First-principles data

1. EuPtGe3 (I4mm), (100) surface, 4.4 Å film: DFT (PBEsol) surface energy 0.94 J/m2
2. tetragonal Al₄Ca₂GePd₃ (P-4m2, no. 115): r2SCAN meta-GGA lattice constant a 4.234 Å, lattice constant c 10.62 Å
3. (110) cubic H₆IrNaRa surface (F-43m, no. 216), 5.6 Å film: HISS+SOC ionization energy 5.34 eV
4. (010) orthorhombic titanium monosilicide surface (Cmmm, no. 65), 10.3 Å film: r²SCAN+rVV10 density of states within about 0.2 eV of the Fermi level 0.675 states/eV per atom
5. rhombohedral Hg₂MgTe₄Zn (R3m, no. 160): HSE06 hybrid DFT calculated widest gap near the Fermi level 0.745 eV, calculated gap between filled and empty levels 0.745 eV
6. Sr2CuGe2, (010) film, about 9 Å thick (on the ordered crystal's own axes), with La for the outermost Sr: DFT (PBEsol) work function 3.16 eV
7. orthorhombic NbTa₂Ti₅ (Fmm2, no. 42), neutral Ta-on-Nb antisite, 32-atom cell, from the pure elements: HSE06 hybrid DFT (remark: doubtful: it includes the strain energy of another functional's geometry) defect formation energy -0.04 eV
8. orthorhombic Br₂CaClNa (Cmcm, no. 63), neutral Na-on-Ca antisite, 30-atom cell: HISS calculated widest gap near the Fermi level 5.595 eV, net spin moment of the cell 1 μB, largest spin moment on one atom 0.158 μB
9. (001) monoclinic AgAuTe surface (C2/m, no. 12), 11.1 Å film: DFT (PBEsol) work function 4.95 eV
10. hexagonal AlB₂N₃ (P6₃/mcm, no. 193), 2D form, 2 layers: r²SCAN+rVV10 electron affinity 1.63 eV
11. trigonal As₂Ge₂Te₅ (P-3m1, no. 164): r²SCAN50 calculated widest gap near the Fermi level 1.875 eV, calculated gap between filled and empty levels 1.875 eV
12. AuAg3 (Cmcm): SevenNet-l3i5 (machine-learned potential) energy of formation -0.03 eV/atom
13. trigonal AgS₆Ti₃ (P-31c, no. 163), neutral Ag-on-Ti antisite (site 1 of 2), 40-atom cell, from the pure elements: HSE06 hybrid DFT (remark: doubtful: it includes the strain energy of another functional's geometry) defect formation energy 5.93 eV
14. monoclinic CsKNa₂Te₂ (P2₁/m, no. 11): r2SCAN meta-GGA energy of formation -1.21 eV/atom
15. TaSi2 (P3212), Pd substituting for Si, 1 in 18: r²SCAN+D3(BJ)-ATM substitution energy 0.98 eV
16. Ir₅Mn, film with its surfaces parallel to the (010) planes, about 11 Å thick, with Rh for the outermost Ir: BEEF-vdW work function 5.09 eV